Computed values

Q: What does r²SCAN+rVV10 give for cation-codoped polar orthorhombic Hf0.5Zr0.5O2 containing Al (6.25% of cation sites) and Ta (6.25% of cation sites) ((001) film at 0% biaxial strain, one quasi-random Hf14Zr14Al2Ta2O64 cell)?
A: The effective coordination number of Al is 5.7, the mean bond length at Al sites is 1.960 Å, the effective coordination number of Hf is 6.6, the mean bond length at Hf sites is 2.122 Å, the effective coordination number of Zr is 6.6 and the mean bond length at Zr sites is 2.139 Å.

Q: What does r2SCAN give for the Y_Ca-H_i complex in fluorite CaF2 (charge 0, C4v symmetry, atom: the defect's H, with 1 Y, 8 F and 3 Ca as neighbours)?
A: The on-site force constant along the stiffest axis (all other atoms fixed) is 4.15 eV/Å², the on-site IFC (intermediate axis, other atoms fixed) is 3.68 eV/Å², the smallest eigenvalue of the on-site force-constant matrix with all other atoms held fixed is 3.61 eV/Å² and the decrease in harmonic zero-point energy on replacing hydrogen with deuterium is 54 meV.

Q: What does HSE06 give for the N_O-V_O complex in sinoite (Si2N2O) (in its lowest form at each charge) (remark: the supercell may bias an open shell's anisotropy; not checked against measurements)?
A: The dE_f/dε for biaxial strain in the (001) plane, tension positive, q = 0 is 154 meV/% and the formation energy change per unit tensile strain under [100] uniaxial stress, defect charge 0 is 130 meV/%.

Task: estimate the r2SCAN result for hydrogen-doped rutile GeO2 (P42/mnm), 2.08% O-site substitution, 1.5×10²¹ cm⁻³ (periodic array of neutral dopants, at the undoped r2SCAN lattice, no spin-orbit coupling) (remark: the same calculation in HSE06 missed its lab check; the mass is rough, as the band is strongly mixed).
Answer: electron Drude effective mass 0.779 m_e and unscreened Drude plasma energy 1.62 eV

Q: What does a collision-limit estimate on PBE0-D3(BJ) give for the gas-phase reaction V(SiH3)Cl3 → VCl3 + SiH3 (remark: not checked against measurements)?
A: The maximum possible log10 k∞ at 200 °C, k∞ in s⁻¹ is 3.8, the maximum possible log10 k∞ at 300 °C, k∞ in s⁻¹ is 6.3 and the maximum possible log10 k∞ at 400 °C, k∞ in s⁻¹ is 8.0.

Q: What does r²SCAN ΔSCF on r²SCAN+rVV10 geometries give for a Cl atom (in Cl4Nb; bonded to Nb, and to Al of the surface; one of 2 alike) of reacted NbCl5 (split into Cl4Nb (on Al and O) and Cl (on Al)) on bare α-Al2O3(0001) (coverage 0.73 per nm²) (remark: not checked against measurements; other products may be lower)?
A: The Cl 2p3/2 core-level shift vs. the mean of the 5 Cl atoms bonded to Nb in gas-phase NbCl5 is -1.34 eV, the initial-state part of the Cl 2p3/2 BE shift, referenced to Cl bonded to Nb in gaseous NbCl5, mean over 5 such atoms is -0.82 eV and the ΔBE_final(Cl 2p3/2) vs. Cl bonded to Nb in gas-phase NbCl5, averaged over 5 atoms of this kind is -0.52 eV.

Task: estimate the r2SCAN result for Ar impurity at the (10-12) symmetric tilt boundary with [1-210] tilt axis in hexagonal close-packed Ru (one solute atom per 0.69 nm²) (remark: only its sign was checked against measurements).
Answer: solute-induced change in the work of separation per solute atom in the Rice-Wang model, lowest-energy site on either fracture surface (negative = embrittling) -7.52 eV and change in the Griffith work of interfacial separation due to the solute (most stable site on either fracture surface) -1.76 J/m²

Q: What does PBEsol give for polar orthorhombic (Pca21) Hf0.5Zr0.5O2 with Lu on 6.25% of the cation sites and compensating vacancies on 1.56% of the O sites ((001) film at -2% biaxial strain, one quasi-random Hf15Zr15Lu2O63 cell, uniform polarization reversal with oxygen crossing the cation planes, through Pbcm) (remark: not checked against measurements)?
A: The switching barrier E_b is 134.6 meV per formula unit, the energy of the switched state referenced to the as-built state, dopants staying on the same sites is 2.3 meV per formula unit and the P_s = ΔP/2 along the c axis is 65.8 μC/cm².